NbW2Ge2Si4 (I4mm), (110) surface, 4.6 Å film
functional: HISS
density of states within about 0.2 eV of the Fermi level: 0.412 states/eV per atom

ordered CrAl₀.₅In₀.₅Se₃ (No. 8)
functional: DFT (LDA)
net magnetic moment: 0.60 μB/atom

Au4 Ta1 (No. 139), Ta-site Nb (NbTa), 1/5 substitution
functional: MACE-MPA-0 (machine-learned potential)
substitution energy: -0.14 eV

Ga1 Ni8 Pt2 (No. 12), (001) surface plane, d_slab = 10.9 Å
functional: DFT-PBEsol
theoretical band gap: 0.00 eV

ilmenite ZnSnO₃, Zn-site Nb (NbZn), 1/8 substitution
functional: hybrid DFT (HSE06)
substitution energy: 0.28 eV

Sb5 Sr8 Te1 (No. 82), Sr-site Ba (BaSr) (site 1 of 2), 1/16 substitution
functional: TM
density of states within about 0.4 eV of the Fermi level: 0.588 states/eV per atom

Hf2 Ni2 Si6 Ti1 W1 (No. 8)
functional: OFR2
remark: doubtful: it includes the strain energy of another functional's geometry
formation energy: -0.43 eV/atom

Ni1 Rh2 Sc1 (No. 123), Ni-site Cu (CuNi), 1/8 substitution
functional: DFT-PBEsol
density of states within about 0.4 eV of the Fermi level: 1.064 states/eV per atom

ScZr8, (001) film, about 9 Å thick
functional: DFT (r2SCAN)
work function: 3.73 eV

CdI2, Ag substituting for Cd in a sheet, 1 in 16
functional: DFT (r2SCAN)
net spin moment of the cell: 1 μB
largest spin moment on one atom: 0.174 μB

Sc2Sb2Se3Te3 (Cm)
functional: r2SCAN+D3(BJ)
hole mass (harmonic mean over directions): 0.509 m_e

ordered Mg₂PtIn₀.₅Al₀.₅ (No. 187), (112̄0) surface plane, d_slab = 6.7 Å
functional: DFT-PBEsol
work function: 4.10 eV

ordered In₀.₁₂₅Ga₀.₈₇₅Sb (No. 25)
functional: hybrid DFT (HSE06)
theoretical widest gap near the Fermi level: 0.627 eV
theoretical gap between filled and empty levels: 0.627 eV

ordered BeZn₂Se₀.₅Te₂.₅ (No. 8), neutral Zn vacancy (VZn) (site 3 of 4), 36-atom supercell, referenced to the pure elements
functional: hybrid DFT (HSE06)
remark: doubtful: it includes the strain energy of another functional's geometry
formation energy: 2.91 eV

Al3 Mn2 Ni1 (No. 123), (110) surface plane, d_slab = 7.8 Å
functional: hybrid DFT (HSE06)
density of states within about 0.2 eV of the Fermi level: 0.339 states/eV per atom
spin polarisation near the Fermi level: -41.03 %
largest spin moment on one atom: 4.126 μB

Ca1 O1 S1 Zn1 (No. 186), (112̄0) surface plane, d_slab = 3.7 Å
functional: HSEsol
ionization energy: 6.33 eV

C4 Hf1 Ti2 W1 (No. 166)
functional: hybrid DFT (HSE06)
density of states within about 0.4 eV of the Fermi level: 0.197 states/eV per atom

Ag1 Ti4 Zn1 (No. 123)
functional: SevenNet-l3i5 (machine-learned potential)
bulk modulus: 113 GPa

CaIrO3 (P6322)
functional: hybrid DFT (HSE06)
density of states within about 0.4 eV of the Fermi level: 0.346 states/eV per atom

Hf4Te7S (P3m1)
functional: HSE06+D3(BJ)
remark: doubtful: it includes the strain energy of another functional's geometry
formation energy: -1.07 eV/atom

La1 Rh1 Sr2 (No. 8), neutral native Rh interstitial (Rhᵢ), calculated in a cell of 36 atoms
functional: DFT (r2SCAN)
largest shift of a host atom: 0.123 Å

P4 Ru6 Y1 (No. 187), neutral Ru vacancy (VRu) (11-fold site), 33-atom supercell, referenced to the pure elements
functional: DFT-PBEsol
formation energy: 1.95 eV

B2 Lu1 O6 Sc1 (No. 148), neutral Sc vacancy (VSc), 40-atom supercell, referenced to the pure elements
functional: SevenNet-0 (machine-learned potential)
formation energy: 13.66 eV

LiTlZnSe2 (C2/m), neutral Tl-on-Zn antisite, 30-atom cell, from the pure elements
functional: MACE-MPA-0 (machine-learned potential)
formation energy: 1.15 eV

Zr3NiCu2Al3 (P-62m), (10-10) surface, 16.9 Å film
functional: DFT-PBEsol
surface energy: 2.21 J/m2

Al2 Au1 La1 Pt1, film with its surfaces parallel to the (100) planes, thickness t ≈ 9 Å (ordered-cell indices), Cd substitution at the outermost Al sites
functional: DFT (r2SCAN)
work function: 3.83 eV

ordered Hf₀.₅Zr₀.₅SeTe (No. 6), nanosheet, 1-layer slab
functional: rVV10
formation energy: -0.93 eV/atom

Bi1 In1 (No. 187), (112̄0) surface plane, d_slab = 8.6 Å
functional: hybrid DFT (HSE06)
remark: doubtful: it includes the strain energy of another functional's geometry
surface energy: 0.33 J/m2

t-HfO₂, Hf-site W (WHf), with 6.25% tungsten
functional: CAM-B3LYP
theoretical widest gap near the Fermi level: 6.357 eV
theoretical gap between filled and empty levels: 6.357 eV
net spin moment of the cell: 2 μB
largest spin moment on one atom: 1.161 μB
experiment: undoped HfO2 (monoclinic, P21/c): band gap = 6.0 eV (approximate)

N4 Sc2 Zr3 (No. 164), Sc-site Ti (TiSc), 1/8 substitution
functional: MS-PBEl
remark: doubtful
net spin moment of the cell: 1.691 μB

La1 Rh2 Zn3 (No. 191), neutral Rh vacancy (VRh), calculated in a cell of 36 atoms
functional: DFT (r2SCAN)
mean outward shift of the defect site's first shell of neighbours: -0.006 Å
largest shift of a host atom: 0.049 Å

Ge4 Si9 Sn1 (No. 160)
functional: hybrid DFT (HSE06)
density of states within about 0.4 eV of the Fermi level: 0.045 states/eV per atom